Calculated properties

interstitial O defect in the near-interface region of an amorphous HfO2/monolayer WSe2 stack, 6.8 Å into the amorphous HfO2 from interface 2, bonded to 2 Hf + 1 O at charge 0, bonded to 3 Hf at charge -2 by r2SCAN+rVV10 (remark: one site in one model; one charge is only metastable; its depth differs with its charge; the same calculation in HSE06 missed its lab check) => energy separation from the monolayer WSe2 VBM up to the (0/-2) transition level -0.58 eV